crystal	space group	system	theory	remark	result
gas-phase dissociation InCl2(NEtMe) → InCl(NEtMe) + Cl	-	-	B2GP-PLYP-D3(BJ)//ωB97X-D3(BJ)	not checked against measurements	bond dissociation energy D_0 3.63 eV
Al substituting for Co at the coincidence interface of Si-terminated CoSi2(111) with N-terminated WC-type TaN(0001)	-	substituting for Co 1.0 Å from the interface plane, one solute atom per 0.86 nm², matched at 7:12 surface cells, rotated by 10.9°, TaN strained by -2.2% and -2.2%	DFT (r2SCAN)	not checked against measurements; an idealized interface, with no sites tried inside the TaN; a lower structure may exist; the clean interface may be only metastable	segregation energy relative to a substitutional site in bulk CoSi₂ (negative = favorable segregation) -2.28 eV
(011̄2) facet of InF₃	-	reaction In(OCH3)3* → In vacancy + In(OCH3)3(g) at a top In atom (originally bonded to 6 F), 1.17 nm² cell	r2SCAN+rVV10	not checked against measurements	desorption energy of the volatile etch product 5.46 eV
clean (100) facet of TiN	-	ordered monolayer of the thiol C11H24OS (R-SH → RS* + ½ H2, R = 11-hydroxyundecyl), 3.74 molecules per nm², 1 per cell	BEEF-vdW on rev-vdW-DF2 geometries	not checked against measurements	average reaction energy per adsorbate (uncoated surface and gas as reference, negative = favourable) -1.40 eV; substrate work function before coating 3.15 eV
amorphous mixed oxide of indium, gallium and zinc in the atomic proportions 2:3:1	-	O atom (bonded to 2 In, 1 Ga and 1 Zn; 3.62 Å from the defect) at an O vacancy holding two H (charge 0; as two H on metals; the missing O was bonded to 2 In, 1 Ga and 1 Zn; nearest metals In at 1.8 Å, Ga at 2.1 Å, Zn at 2.4 Å, In at 2.4 Å and In at 3.4 Å)	DFT (r2SCAN)	such values missed their lab check; a learned potential made the glass	¹⁷O quadrupolar coupling constant C_Q 3.05 MHz; asymmetry ηQ of the quadrupole coupling tensor 0.25
monoclinic gallia	-	phosphorus atom occupying an oxygen lattice site, charge +2, spin 1/2, on the O site with 3 Ga at a mean 1.91 Å, about C1 symmetry, nucleus: O with 3 Ga at 1.84 to 1.99 Å, 2.87 Å from the atom with the most spin	PBEsol on HSE06 geometries	this charge is never the stable one	Fermi contact hyperfine coupling a_iso of ¹⁷O -28.5 MHz; anisotropic part b of the ¹⁷O hyperfine interaction (A∥ = a_iso + 2b) -9.45 MHz; oxygen-17 quadrupole coupling constant (QCC) 5.39 MHz; Voronoi atomic spin population ρ 0.063 electrons
V_O with added N near the a-SiO₂/a-InGaZnO₄ interface	-	3.3 Å into the amorphous InGaZnO4 from interface 1	TASK	one site in one model; a metastable level in HSE06; includes a wider rearrangement of the stack; its depth differs with its charge; the same calculation in HSE06 missed its lab check	(+1/0) charge transition level above the VBM of amorphous InGaZnO₄ 1.26 eV
hafnium dioxide	P4₂/nmc	boron atom occupying a hafnium lattice site	DD-RSH-CAM	this charge state isn't settled	shortest B–O bond length, q = +3 1.35 Å; Δr(B) from the lattice site, q = +3 1.28 Å; shortest B–O bond length, q = +2 1.39 Å; Δr(B) from the lattice site, q = +2 1.24 Å; shortest B–O bond length, q = -1 1.35 Å; Δr(B) from the lattice site, q = -1 1.35 Å
monoanion [SnF₂(OH)]⁻ in water solution	-	trigonal pyramidal, singlet	B3LYP-D4/C-PCM with no outer waters	-	internuclear distance of the Sn–F bond 2.089 Å; bond length R(Sn–OH) 2.105 Å
*SiH₃N(C(CH₃)(NCH₃))(CH₃) → *Me-amd + *SiH₃ on NiSi(111) (Ni/Si-term.)	-	Me-amd: N,N'-dimethylacetamidinate	rev-vdW-DF2	this method missed its lab check; it probably has a faster way to split	forward activation barrier from the adsorbed reactant 0.70 eV; transition-state energy referenced to the vapour-phase reactant -1.67 eV
rutile-structured TiO₂ with Ti-site Sn substitution (4 in 8 f.u.)	-	one quasi-random cell, stress-free, space group Cm, the ideal rutile cell's axes a ≤ b	PBEsol on r2SCAN+rVV10 geometries	this method missed its lab check	ε∞ along a 5.50; bb component of the electronic dielectric tensor 5.50; optical dielectric constant along the c axis 6.42
MgHg₂	I4/mmm	r2SCAN structure	r2SCAN + Boltzmann transport with a constant mean free path	not checked against measurements	transverse orbital magnetoresistance ratio averaged over three axes for field times mean free path of 100 T nm 1.8 %; transverse orbital magnetoresistance ratio averaged over three axes for field times mean free path of 1000 T nm 44 %; longitudinal orbital MR (three-axis average, field × mean free path = 100 T nm) 1.0 %; longitudinal orbital MR (three-axis average, field × mean free path = 1000 T nm) 19 %
amorphous SiO2 with 4.1 OH per nm²	-	Hf atom (in a molecule with no bond to the surface; bonded to 3 N and 5 C) of intact adsorbed HfCp(NMe2)3, coverage 0.69 per nm²	r2SCAN on r2SCAN+rVV10 geometries	one small patch, and a learned potential made the glass; the surface is metastable, as it has a lower form; at best metastable, as a reacted form is lower	Hf Bader charge (ground state) 2.29 e; atoms-in-molecules (AIM) charge on Hf with the core vacancy present and its charge counted 2.23 e; Bader electrons gained by the adsorbate upon core-hole creation (overestimates the charge transfer) 0.08
porous OSG low-k dielectric (SiCOH) with Si:CH3 = 3:2 (represented by Si₂₇C₁₈O₄₅H₅₄)	-	one H2O molecule, at one cell's lowest site, centred 2.77 Å from the nearest atom of the undisturbed glass, closest contact H to O 2.15 Å	r2SCAN+rVV10	not checked against measurements; the glass is a bond-switching model	dissolution energy (referenced to the free gas, negative if favorable) -0.46 eV; ZPE correction to the solution energy 0.07 eV
bixbyite indium sesquioxide	Ia3̄	defect pair of a germanium atom occupying an indium lattice site and a carbon atom occupying an oxygen lattice site, charge +3, C1 symmetry, local vibrational mode: the highest of 4, mainly a stretch of O-C	HSE06 at r2SCAN's lattice	its lab check passed, but had no case like this	harmonic vibrational frequency 1446 cm⁻¹
Mo(PhEt)2 adsorbed on Mo(110) precovered with 4.6 H per nm²	-	1.75 nm² cell, PhEt: ethylbenzene	rev-vdW-DF2	-	d(C_ads–Mo_surf), shortest 2.26 Å; d(H_ads–Mo_surf), shortest 2.17 Å; r_max(C–C), adsorbate-internal bonds 1.53 Å; d_max(Mo-C) within the adsorbate 2.44 Å
amorphous hydrogenated silicon-rich nitride (SiN:H) with 13 atomic percent hydrogen (simulation cell Si₅₂N₅₆H₁₆)	-	reaction Si-Si + H2O → Si-OH + H-Si of one molecule with one Si-Si bond, at one 2.26 Å bond picked for a low transition state, with the attacked Si bonded to 3 N and 1 Si, and the leaving Si to 3 N and 1 Si at angles of 96°, 109° and 122° to the bond	r2SCAN+rVV10	barely checked against measurements; the glass is a bond-switching model; probably about 0.2 eV too low, to judge by coupled cluster on molecules; the highest of 2 saddles	TS energy (relative to the isolated molecule and bare glass) 0.80 eV; reaction barrier measured from the molecule's most stable state beside the bond 1.42 eV
gas-phase dissociative electron attachment e⁻ + TiCl3(OPh) → TiCl2(OPh) + Cl⁻	-	-	r2SCAN-D4//ωB97X-D3(BJ)	not checked against measurements	thermodynamic threshold energy at 0 K 0.69 eV
C40 NbSi2(0001) / 7 atomic planes of Ta-terminated rock-salt TaN(111) / C40 NbSi2(0001) junction	-	listed from the bottom up, matched at 3:7:3 surface cells, strained by up to 0.6%, each crystal's close-packed rows turned from the last one's by 17° then 17°	r2SCAN + Landauer transport	this method missed its lab check on sharp joins of pure metals; an idealized interface; it has moments that may be an artifact	resistance-area product 4.57 fΩ m²; electron reflection coefficient R (mean) 61.5 %; Landauer G/A 0.1346 ×10¹⁵ S/m²
P substituting for one Ni atom 2.0 Å beneath the (111) surface of ferromagnetic Ni	-	-	rev-vdW-DF2	this method missed its lab check on pure metals	energy to replace one nickel atom with phosphorus, referred to gaseous PH₃ less 3/2 H₂ and to ferromagnetic solid nickel -1.26 eV; E_segr from a like site at 4.0 Å depth to this site (negative if exothermic) 0.01 eV
wurtzite aluminum nitride	-	tantalum atom occupying an aluminum lattice site, neutral, 2 unpaired electrons, 1e20 defects/cm³, 300 K, relaxation-time approximation	PBEsol (partly with r2SCAN force constants) + T-matrix and Boltzmann transport	the same calculation in r2SCAN missed its lab check; leaves out scattering by the defect's spin or reorientation	cut-off frequency below which phonon modes account for 50% of the lattice heat conduction 6.9 THz; mean free path below which phonons carry 50% of the heat 38 nm
additional Co atom in porous low-k organosilicate (SiCOH) containing two CH3 groups for every three Si	-	charge +1, mean over cells	HSE06 on r2SCAN geometries	not checked against measurements; the glass is a bond-switching model; a saddle is unconfirmed; a lower path may be missing	barrier for 10 Å migration out of its deepest site 0.84 eV
the gas-phase dissociative electron attachment e⁻ + SiMe2(SMe) → SiMe2⁻ + SMe	-	-	r2SCAN-D4//ωB97X-D3(BJ)	not checked against measurements	thermodynamic threshold energy at 0 K 2.27 eV
dissociation of FeF₂(CO)₂ into FeF(CO)₂ and F in the gas phase	-	-	B2GP-PLYP-D3(BJ)//ωB97X-D3(BJ)	not checked against measurements; a ground state's spin is unsure; spin-contaminated	bond dissociation energy D_0 4.76 eV
H–Si(100)-2×1 (two H per dimer, one on each Si)	-	ordered monolayer of the alkene C4H8 (Si-H* + R-CH=CH2 → Si-CH2CH2R*, R = ethyl), 3.38 molecules per nm², 2 per cell	BEEF-vdW on rev-vdW-DF2 geometries	this kind of calculation missed its lab check; such changes were mostly too negative	ΔWF upon coating (vacuum-level offset, band bending not included) -0.69 eV
Mg at the Cu(111)/TaN(0001) coincidence interface with N-terminated WC-type TaN	-	one solute atom per 0.66 nm², matched at 4:3 surface cells, rotated by 30°, TaN strained by -0.6% and -0.6%	DFT (r2SCAN)	not checked against measurements; an idealized interface, with no sites tried inside the TaN; the fracture surfaces are metastable	surface segregation energy, substitutional solute in bulk Cu to the TaN fracture surface, negative if bound -2.27 eV
unsaturated bond on a Si atom bonded to three O atoms, close to the interface of SiO₂ on Si(111)	-	4.8 Å into the amorphous SiO2 from interface 2	DFT (r2SCAN)	one site in one model; shallow levels aren't counted	charge state of lowest formation energy over the whole Si band gap 0.00 e
reaction Ru(CH3)Cp(CO)2* + O* → Ru(CH2)Cp(CO)2* + OH* on Ru(0001)	-	-	harmonic transition-state theory on rev-vdW-DF2	this method missed its lab check on barriers	lg(kf/s⁻¹) at 200 °C, site-normalised, unit coverages 0.0; lg(kf/s⁻¹) at 300 °C, site-normalised, unit coverages 2.2; lg(kf/s⁻¹) at 400 °C, site-normalised, unit coverages 3.8; log10 of the reverse rate constant in s⁻¹ at 300 °C, per site at unit coverages 2.2
the gas-phase oxidative addition Ru(Me-amd)2(CO) + H2O → RuH(Me-amd)2(OH)(CO)	-	Me-amd: N,N'-dimethylacetamidinate	ωB97X-D3(BJ)	-	oxygen–hydrogen distance across the broken bond in the product 3.33 Å; Mayer bond index for the cleaved O-H bond in the product 0.00; new Ru–O bond length in the product 1.99 Å; Mayer bond order (MBO) of the newly formed Ru–O bond in the product 0.84; new Ru–H bond length in the product 1.56 Å; Mayer bond order (MBO) of the newly formed Ru–H bond in the product 0.76
wurtzite GaN doped with 8.33% Gd on the cation sites	-	(0001) film at +3% biaxial strain, one quasi-random Ga44Gd4N48 cell	DFT (PBEsol)	not checked against measurements	thickness-extensional coupling factor squared, k_t² 6.4 %
rutile GeO2	P42/mnm	Si on Ge's site, neutral, 1e20 defects/cm³, averaged over directions	r2SCAN + T-matrix and Boltzmann transport	this method missed its lab check	lattice thermal conductivity κL at 300 K in the mass-only approximation for defect scattering 50.4 W/(m·K); lattice thermal conductivity at 300 K with defect scattering from force-constant changes only 51.8 W/(m·K)
a (110) superlattice of perovskite SrTiO3 and LaScO3	-	1 and 1 cation planes in turn, stress-free, space group P21, pseudocubic axes a ≤ b, single domain at 0 K and fixed strain	DFT (PBEsol)	the same calculation in r2SCAN+rVV10 missed its lab check; the cell is polar, so this may be a frozen ferroelectric's response; omits the quantum motion that keeps real SrTiO3 non-polar	εr (E ⊥ layers, between ±1 MV/cm) 55.8; induced polarization P_ind (1 MV/cm, E ⊥ layers) 4.86 μC/cm²; energy storage density (ESD) for a cross-plane field of 1 MV/cm 2.41 J/cm³